cesium potassium molybdenum chloride Cs2KMoCl6 (Fm-3m) / DFT-HSE06 (remark: without LO-TO splitting) / highest zone-center phonon frequency 306 cm-1
magnesium cadmium oxide Mg3CdO4 (C2/m) / DFT-r2SCAN (remark: without LO-TO splitting) / highest zone-center phonon frequency 572 cm-1